compound  symmetry  theory  result
K3Mn2O8  P21/m  HSE  enthalpy of formation -1.27 eV atom⁻¹
hafnium tritelluride (HfTe3)  P21/m  vdW-DF-cx  magnetic moment per atom 0.00 μB/atom
(111)-oriented beta1-trinickel silicide surface  -  RPBE  DFT-RPBE adsorption energy E_ad of molecularly adsorbed N2 -0.19 eV
Ca4ReN4  P-1  r²SCAN  shear modulus μ 53 GPa; tensile modulus 133 GPa